{"compound": "Mo3NbCN2", "space_group": "Imm2, No. 44", "method": "DFT (LDA)", "electronic density of states near the Fermi level (within about 0.2 eV) [states/eV per atom]": 0.518}